compound  functional  remark  result
YIn0.75Sc0.25O3/NaSb0.25Ta0.75O3 heterostructure, coherently strained to (001)-oriented Sr0.5Pb0.5TiO3  a dielectric-dependent hybrid + spin-orbit coupling  -  ΔE_v (YIn0.75Sc0.25O3 relative to NaSb0.25Ta0.75O3) 0.778 eV; calculated energy gap of YIn0.75Sc0.25O3 5.51 eV; calculated energy gap of NaSb0.25Ta0.75O3 4.64 eV
In0.3125Al0.6875N/In0.125Al0.875N on GaN(10−10)  HSE06 + spin-orbit coupling  this method failed a lab check: barrier for holes  ΔE_v (In0.3125Al0.6875N relative to In0.125Al0.875N) 0.415 eV
Al0.8125In0.1875N/AlN heterostructure, coherently strained to (0001)-oriented GaN  HSE06 + spin-orbit coupling  this method failed a lab check: barrier for holes  ΔE_v (Al0.8125In0.1875N relative to AlN) 0.321 eV
Sn0.03125Ge0.96875/GaAs heterostructure, coherently strained to (110)-oriented GaAs  HSE06 + spin-orbit coupling  -  ΔE_v (Sn0.03125Ge0.96875 relative to GaAs) 0.652 eV; calculated energy gap of Sn0.03125Ge0.96875 0.579 eV; calculated energy gap of GaAs 1.30 eV
SrHf0.25Ti0.75O3/Sr0.5Pb0.5TiO3 on SrTiO3(001)  a dielectric-dependent hybrid + spin-orbit coupling  -  ΔE_v (SrHf0.25Ti0.75O3 relative to Sr0.5Pb0.5TiO3) -1.11 eV; calculated energy gap of SrHf0.25Ti0.75O3 3.75 eV; calculated energy gap of Sr0.5Pb0.5TiO3 2.54 eV
Mg0.5625Zn0.4375Te/AlSb heterostructure, coherently strained to (110)-oriented Mg0.5625Zn0.4375Te  HSE06 + spin-orbit coupling  -  ΔE_v (Mg0.5625Zn0.4375Te relative to AlSb) -0.967 eV; calculated energy gap of Mg0.5625Zn0.4375Te 2.45 eV; calculated energy gap of AlSb 1.38 eV
Zn0.75Cd0.25O/Mg0.3125Cd0.1875Zn0.5O heterostructure, coherently strained to (0001)-oriented In0.3125Ga0.6875N  HSE06 + spin-orbit coupling  this method failed a lab check: barrier for holes  ΔE_v (Zn0.75Cd0.25O relative to Mg0.3125Cd0.1875Zn0.5O) 0.297 eV
Al0.9375In0.0625N/Ga0.8125Al0.1875N heterostructure, coherently strained to (0001)-oriented GaN  HSE06 + spin-orbit coupling  this method failed a lab check: barrier for holes  ΔE_v (Al0.9375In0.0625N relative to Ga0.8125Al0.1875N) -0.394 eV